First-principles data

r2SCAN+rVV10 predicts that Lu-substituted AlN in the layered hexagonal phase, kept flat, with Lu at 33.3% cation-site occupancy (epitaxially strained to the (0001) plane of the wurtzite phase at +1% biaxial strain, single Al32Lu16N48 SQS) has a cell volume normalized per cation site of 22.44 Å³, a c/a axial ratio of 1.385 and a half the trace of the in-plane stress tensor (tensile positive) of -17.7 GPa. r2SCAN+rVV10 gives polar orthorhombic (Pca21) Hf0.5Zr0.5O2 with In on 12.5% of the cation sites and Nb on 12.5% of the cation sites (stress-free, Hf12Zr12In4Nb4O64 SQS supercell, one configuration) a cell volume normalized per cation site of 33.42 Å³ and an average polar anion displacement relative to the fluorite structure of 0.284 Å. r2SCAN+rVV10 gives polar orthorhombic (Pca21) HfO2 with Y on 12.5% of the cation sites and Ta on 12.5% of the cation sites (stress-free, single Hf24Y4Ta4O64 special quasirandom structure, lowest-barrier path found without constraints for polarization reversal in 32 formula units) a V_TS per cation of 33.76 Å³ and a calculated band gap E_g (at the transition state) of 4.24 eV. r2SCAN+rVV10 gives wurtzite GaN containing 8.33 at.% gadolinium relative to total cations ((0001)-oriented film at -1% epitaxial strain, biaxial, one Ga44Gd4N48 special quasirandom structure, uniform switching through the hexagonal layered (h-BN-type) phase) (remark: 4f levels left out) a V_TS per cation of 23.68 Å³, a (c/a)_TS of 1.665 and a calculated band gap E_g (at the transition state) of 2.28 eV. r2SCAN+rVV10 gives Y–Ge co-doped polar o-phase ZrO2 (Pca2_1) with Y on 6.25% and Ge on 3.12% of cation sites, compensated by vacancies on 1.56% of O sites (stress-free, Zr29Y2GeO63 SQS supercell, one configuration) a cell volume normalized per cation site of 34.16 Å³ and an average polar anion displacement relative to the fluorite structure of 0.245 Å. r2SCAN+rVV10 predicts that wurtzite GaN with Mg on 12.5% of the cation sites and Si on 12.5% of the cation sites (stress-free, one quasi-random Ga36Mg6Si6N48 cell) has a cell volume normalized per cation site of 22.34 Å³, a c/a axial ratio of 1.623 and a mean wurtzite internal parameter u of 0.3777. r2SCAN+rVV10 gives wurtzite-structure GaN containing 25 at.% zinc and 12.5 at.% niobium relative to total cations (stress-free, single Ga30Zn12Nb6N48 special quasirandom structure, lowest-barrier path found without constraints for polarization reversal in 48 formula units) a V_TS per cation of 24.13 Å³, a (c/a)_TS of 1.630 and a calculated band gap E_g (at the transition state) of 1.29 eV. r2SCAN+rVV10 gives polar orthorhombic (Pca21) ZrO2 with Al on 9.38% of the cation sites and V on 9.38% of the cation sites (stress-free, one quasi-random Zr26Al3V3O64 cell) (remark: the polar phase is strongly distorted) a cell volume normalized per cation site of 33.35 Å³ and an average polar anion displacement relative to the fluorite structure of 0.174 Å. r2SCAN+rVV10 gives Hf0.5Zr0.5O2:Ca (Pca2₁, 3.12% cation-site substitution, 1.56% of O sites vacant for charge balance) (uniform cation-plane-crossing switching path through Pbcm (oxygen crosses), (001) film, ε_biax = +3%, one quasirandom Zr16Hf15CaO63 cell) a V_TS per cation of 33.85 Å³ and a calculated band gap E_g (at the transition state) of 3.30 eV. r2SCAN+rVV10 gives wurtzite-structure GaN containing 16.7 at.% magnesium and 16.7 at.% hafnium relative to total cations ((0001) film, ε_xx = ε_yy = -2%, single SQS cell (Ga32Mg8Hf8N48)) a cell volume normalized per cation site of 23.67 Å³, a c/a axial ratio of 1.649, a mean wurtzite internal parameter u of 0.3756 and a half the trace of the in-plane stress tensor (tensile positive) of -6.9 GPa. r2SCAN+rVV10 predicts that ZrO2:Al (Pca2₁, 6.25% cation-site substitution, 1.56% of O sites vacant for charge balance) (uniform cation-plane-crossing switching path through Pbcm (oxygen crosses), (001) film, ε_biax = -3%, one quasirandom Zr30Al2O63 cell) has a V_TS per cation of 32.13 Å³ and a calculated band gap E_g (at the transition state) of 3.82 eV. r2SCAN+rVV10 gives Pca21-phase Hf0.5Zr0.5O2 with aluminum on 6.25% of its cation sites, 1.56% of its O sites vacant to compensate and a further 1.56% vacant without compensation (stress-free, single Hf15Zr15Al2O62 special quasirandom structure, collective polarization reversal through the nonpolar tetragonal intermediate) (remark: the tetragonal structure is distorted) a V_TS per cation of 33.26 Å³ and a calculated band gap E_g (at the transition state) of 1.46 eV. r2SCAN+rVV10 gives ZrO2:Gd (Pca2₁, 6.25% cation-site substitution, 1.56% of O sites vacant for charge balance) ((001) film, ε_xx = ε_yy = +1%, single SQS cell (Zr30Gd2O63), lowest unconstrained switching pathway found, 32 f.u. switched) (remark: 4f levels left out) a V_TS per cation of 34.88 Å³ and a calculated band gap E_g (at the transition state) of 4.37 eV. r2SCAN+rVV10 predicts that antipolar orthorhombic (Pbca) Hf0.5Zr0.5O2 with In on 18.8% of the cation sites and compensating vacancies on 4.69% of the O sites (stress-free, one quasi-random Hf13Zr13In6O61 cell) has a cell volume normalized per cation site of 33.56 Å³. r2SCAN+rVV10 predicts that wurtzite BeO containing 16.7 at.% zinc relative to total cations (stress-free, Be40Zn8O48 SQS supercell, one configuration) has a cell volume normalized per cation site of 15.09 Å³, a c/a axial ratio of 1.621 and a mean wurtzite internal parameter u of 0.3782. r2SCAN+rVV10 predicts that HfO2:Pb (Pca2₁, 6.25% cation-site substitution, 3.12% of O sites vacant for charge balance) (stress-free, Hf30Pb2O62 SQS supercell, one configuration) has a cell volume normalized per cation site of 33.46 Å³ and an average polar anion displacement relative to the fluorite structure of 0.283 Å.